DFT results

- monoclinic ordered RbKSe0.75S0.25 (Pm, no. 6): optB88-vdW (remark: doubtful: it includes the strain energy of another functional's geometry) formation energy -1.23 eV atom⁻¹
- monoclinic ordered Cs0.5Rb0.5Br2 (C2/m, no. 12): HSE06 atomic volume 45.7 Å³/atom
- Al4AsSb3 (Pmm2): PBEsol (remark: without LO-TO splitting) highest-frequency Γ mode without LO–TO splitting 347 1/cm
- Na6OSe2 (P-3m1): r2SCAN low-frequency dielectric constant 14.0
- half-Heusler ScPdSb: PBEsol formation energy -1.07 eV atom⁻¹
- orthorhombic Cs2Rb2AuI3 (Cmmm, no. 65): WC atomic volume 47.7 Å³/atom
- orthorhombic Ag3PdCu2Sn2 (Amm2, no. 38): TM density of states within about 0.2 eV of the Fermi energy 0.335 states/eV per atom
- Ba2Mg2Bi2O (P63/mmc): PET-OMat-S (machine-learned potential) stiffness matrix element C44 26.38 GPa, νH 0.259, polycrystalline P-wave velocity 3.213 km/s, isotropic aggregate VS 1.832 km/s, θD from elastic constants 193.5 K
- rhombohedral Li2ReCl6 (R-3, no. 148): r²SCAN+rVV10 a 6.192 Å, lattice parameter c 17.25 Å, D_calc 3.590 g/cm^3, mean NN distance 2.403 Å, mean nearest-neighbour (NN) distance of chlorine for a coordination number of 3 2.473 Å
- hexagonal La2Ni3Ge (P-6m2, no. 187), +1% isotropic strain within the (0001) plane: HISS+SOC calculated energy gap 0.00 eV
- Mg3HgSe4 (P-43m): TASK direction-averaged hole mass mh (harmonic mean) 0.537 m_e
- tetragonal MgLuNS (P4/mmm, no. 123), fixed MgScNS cell: LAK calculated energy gap 1.09 eV